crystal & space group & theory & remark & result \\
\hline
Sc2S2Te & #71 & LMBJ & - & hole mass (harmonic mean over directions) 0.337 m_e \\
CaTlInBr4 & #8 & LDA & - & hole mass (harmonic mean over directions) 1.296 m_e; highest zone-centre vibration of the computed cell 214.8 cm⁻¹; energy of mixing from CaTl2Br4 and CaIn2Br4 in the C2/m structure 0.326 meV/atom \\
Cs2La2ZnCdTe6 & Amm2 & LDA & - & hole mass (harmonic mean over directions) 0.455 m_e \\
Ba2ZnO2BrCl & #8 & HISS+SOC & doubtful & hole mass (harmonic mean over directions) 1.918 m_e \\
CsKMnF2Cl4 & I-4m2 & r²SCAN & doubtful & hole mass (harmonic mean over directions) 1.467 m_e \\
Li2CaMgBr6 & #146 & PBEsol & - & hole mass (harmonic mean over directions) 0.920 m_e; shear modulus (Hill average) 13.12 GPa; Young's modulus (Hill average) 33.98 GPa; elastic constant C11 43.48 GPa; elastic constant C12 18.70 GPa; elastic constant C13 19.31 GPa \\
Mg2KInS4 & #121 & LDA & doubtful & hole mass (harmonic mean over directions) 1.991 m_e \\
LaYIn2O6 & Pmn21 & HSE06 & - & hole mass (harmonic mean over directions) 1.022 m_e; energy of mixing from LaInO3 and YInO3 in the Pnma structure 4.422 meV/atom \\
ordered Cd0.2Zn0.8S0.2Se0.8 & #119 & PBEsol & - & hole mass (harmonic mean over directions) 0.235 m_e; shear modulus (Hill average) 25.84 GPa; Young's modulus (Hill average) 68.39 GPa; elastic constant C11 106.0 GPa; elastic constant C12 32.64 GPa \\
Cs3Cu3As2 & #166 & r²SCAN & - & hole mass (harmonic mean over directions) 0.997 m_e; highest zone-centre vibration of the computed cell 280.7 cm⁻¹ \\
TlNbO4 & P2/c & r²SCAN & doubtful & hole mass (harmonic mean over directions) 1.399 m_e \\
MgZn2AsClI2 & #6 & GLLB-SC & doubtful & hole mass (harmonic mean over directions) 0.400 m_e \\
LiICl2 & #194 & r2SCAN+D4 & - & hole mass (harmonic mean over directions) 0.947 m_e \\
SrYAuSe3 & #63 & r2SCAN-L & - & hole mass (harmonic mean over directions) 0.447 m_e \\
ordered Y2Se1.5S0.5Te & #5 & r²SCAN & doubtful & hole mass (harmonic mean over directions) 0.394 m_e \\
Mg2CuAlSe4 & #121 & PBEsol+D3 & - & hole mass (harmonic mean over directions) 0.634 m_e \\
YTeH & P63/mmc & LDA & - & hole mass (harmonic mean over directions) 0.201 m_e \\
SrSn5Te6 & #12 & r²SCAN & - & hole mass (harmonic mean over directions) 0.100 m_e \\
BaCu2SnS3Se & #1 & PBEsol & - & hole mass (harmonic mean over directions) 0.349 m_e; highest zone-centre vibration of the computed cell 366.6 cm⁻¹ \\
GaPSSe3 & P1 & r²SCAN & - & hole mass (harmonic mean over directions) 0.725 m_e; shear modulus (Hill average) 16.22 GPa; Young's modulus (Hill average) 39.36 GPa; Poisson's ratio (Hill average) 0.213; longitudinal speed of sound in a polycrystal 3.347 km/s \\
RbKZrF6 & #149 & r²SCAN & doubtful & hole mass (harmonic mean over directions) 5.824 m_e \\
KTlS & P3m1 & mBJ & - & hole mass (harmonic mean over directions) 1.615 m_e \\
Ba2TeI2 & #166 & rVV10 & - & hole mass (harmonic mean over directions) 0.707 m_e; shear modulus (Hill average) 7.98 GPa; Young's modulus (Hill average) 20.80 GPa; elastic constant C11 32.61 GPa; elastic constant C12 11.07 GPa \\
ordered Sn0.25Ge0.75S2 & #12 & rVV10 & doubtful & hole mass (harmonic mean over directions) 0.885 m_e \\
Zn2SnS4 & I-42m & r²SCAN & - & hole mass (harmonic mean over directions) 0.562 m_e; highest zone-centre vibration of the computed cell 350.1 cm⁻¹ \\
Ba2SrPbTe3S & #6 & vdW-DF-cx & - & hole mass (harmonic mean over directions) 0.744 m_e; energy of mixing from Ba2SrPbTe4 and Ba2SrPbS4 in the P2/m structure 26.56 meV/atom \\
MgPbC4N4S4 & #82 & r²SCAN & doubtful & hole mass (harmonic mean over directions) 2.120 m_e \\
CdIn4P4S & #160 & LDA & - & hole mass (harmonic mean over directions) 0.137 m_e \\
GeSi11 & #25 & HLE17 & - & hole mass (harmonic mean over directions) 0.246 m_e \\
ordered In0.125Ga0.375Al0.5P & #160 & LDA & - & hole mass (harmonic mean over directions) 0.405 m_e \\
ScAlN2 & R3m & r²SCAN & doubtful & hole mass (harmonic mean over directions) 4.066 m_e \\
ordered AgGa0.5Al0.5O2 & #58 & PBEsol & doubtful: two programs disagree under PBEsol & hole mass (harmonic mean over directions) 2.365 m_e \\